Simulation summary

| compound | system | theory | remark | result |
|---|---|---|---|---|
| low-density amorphous InGaZnO4 (5.53 g/cm³) | Ga atom (bonded to 4 O; 3.67 Å from the defect) at interstitial H (charge +1; as a hydroxyl; nearest metals Zn at 2.4 Å, In at 2.6 Å, In at 2.7 Å, Ga at 2.9 Å and In at 3.4 Å) | HSE06 on r2SCAN geometries | such values missed their lab check; a learned potential made the glass; includes a lasting rearrangement of the glass | nuclear quadrupole coupling constant C_Q of ⁷¹Ga 10.9 MHz |
| amorphous SiO2 with 4.1 OH per nm², carrying the product of O-H* + Mo(PhEt)2 → O-Mo(PhEt)(PhEt·H)* | H2 adsorbed, 1.45 nm² of surface per supercell | transition-state theory on ωB97M-V//r2SCAN+rVV10 | not checked against measurements; one patch of a glass that a learned potential made; the precursor's own reaction is doubtful; the slab has a lower form | log10(k_des/s⁻¹) for molecular desorption at 150 °C 12.8; log10(k_des/s⁻¹) for molecular desorption at 250 °C 12.8; log10(k_des/s⁻¹) for molecular desorption at 350 °C 12.8; log10(k_des/s⁻¹) for molecular desorption at 450 °C 12.8 |
| RuCl2(CO)2 on Ru(0001) with 5.9 preadsorbed Cl atoms per nm² | slab area 1.02 × 10⁻¹⁴ cm² per cell | rev-vdW-DF2 | - | shortest Ru-Ru bond length at the adsorbate/surface interface 2.64 Å; minimum bond length from adsorbed-species chlorine to surface ruthenium 2.39 Å; adsorbate Ru–C bond length 1.85 Å; adsorbate C–O bond length 1.16 Å; adsorbate Ru–Cl bond length 2.45 Å |
| a-HfO2 slab with 6.7 surface OH per nm² | reaction Hf(NMe2)4 → HfC8H24N4(H)* (in which the surface's O-H bond parts, with what it took from the surface in brackets; Hf(NMe2)4 = tetrakis(dimethylamido)hafnium) at a full inhibitor layer of hexanethiol (bound by HexSH + OH* → C6H13S* + H2O; 4.2 per nm²), 1.19 nm² periodic slab, gas held at 10 Pa | transition-state theory on optB88-vdW//r2SCAN+rVV10 | not checked against measurements; one patch of a glass that a learned potential made; with estimated vibrations | Arrhenius activation energy Ea with the adsorbed state as initial state, T = 250 °C 1.87 eV; log10[k(250 °C)/s⁻¹] for the adsorbed precursor state reacting -10.8; log10 of the one-way (forward) rate per site in s⁻¹ at 250 °C, with no reverse reaction -17.1 |